Simulation summary

At the DFT (PBEsol) level, InAgC4N4 (P-43m) (remark: doubtful) shows a hole effective mass (harmonic mean over directions) of 7.300 m₀.